When a (001) slab of NaPTeO5 (P-1, #2) (outermost layer O, subsurface Na) is calculated with r2SCAN meta-GGA, the E_surf is 0.52 J/m².
When a (111) slab of CsCl-type CdGd (Pm-3m, #221) (outermost layer half a plane of Cd, subsurface Gd) is calculated with r2SCAN meta-GGA, the magnetization integrated within the sphere around each topmost Gd atom is 7.43 μB.
When a (110) slab of BiSnCoLa4 (Cmcm, #63) (outermost layer Sn, subsurface La and, on the other side, outermost layer Co, subsurface Bi) is calculated with r2SCAN meta-GGA, the average surface energy is 0.79 J/m² and the average tensile surface stress (τ11 + τ22)/2 is 0.5 N/m.
When the point defect Cr_Zn in chalcopyrite zinc silicon arsenide is calculated with r2SCAN with HSE06 band edges, the (+1/0) CTL above the VBM is 0.35 eV, the (+1/0) CTL below the CBM is 1.42 eV, the (0/-1) CTL above the VBM is 1.06 eV and the (0/-1) CTL below the CBM is 0.71 eV.
We ran r2SCAN with HSE06 band edges on the point defect Si_N in rock-salt scandium nitride (in the growth that favours it most) (remark: further charges may be stable) and found that its energy of formation for net charge +1 with the electron chemical potential at the VBM is 4.79 eV, its energy of formation for net charge 0 with the electron chemical potential at the VBM is 5.43 eV and its energy of formation for net charge -1 with the electron chemical potential at the VBM is 6.30 eV.
We ran HSE06 hybrid DFT on a (001) slab of NbBi3O7 (P-1, #2) (outermost layer half a plane of Bi, subsurface O, Bi and O, from the bulk band edges) and found that its IP is 5.69 eV.
When a (100) slab of PrSiP3 (Pna2_1, #33) (outermost layer 2 P, subsurface Si, from the bulk band edges) is calculated with r2SCAN meta-GGA (remark: 4f levels left out), the CBM depth below vacuum is 4.21 eV.
We ran r2SCAN meta-GGA on the (100) surface of Heusler ScPd2Sn (Fm-3m) (ending in 2 Pd over ScSn) and found that its electron work function is 4.49 eV.
We ran r2SCAN meta-GGA on a (010) slab of Bi3O5 (P-1, #2) (outermost layer Bi, subsurface Bi, O and 2 O) and found that its calculated surface gap is 1.03 eV.
When the (20-1) surface of CaSb2F8 (C2/m) (ending in F over F) is calculated with r2SCAN+rVV10, the outward displacement of the outermost F atoms relative to the slab centre is -1.54 Å.
We ran r2SCAN with HSE06 band edges on the point defect V_Ba in NbAlBaO5 (C2/c, #15) and found that its ZPL (e⁻ capture at q = -1) is 2.95 eV, its lattice relaxation energy for electron capture by the -1 charge state is 1.26 eV, its mean energy of the phonons coupled to electron capture by a center of charge -1 is 55 meV, its lower limit of the Huang-Rhys parameter for electron capture at q = -1 is 22.7, its classical energy barrier to non-radiative electron capture by the defect in charge state -1 is 0.57 eV and its photoluminescence peak energy for radiative recombination of a conduction-band electron with the defect in charge state -1 is 1.69 eV.
We ran r2SCAN with HSE06 band edges on the point defect C_Sn in dicalcium stannide (Ca2Sn) (Pnma, #62) (in the growth that favours it most) and found that its formation energy for EF in the middle of the band gap is 2.02 eV.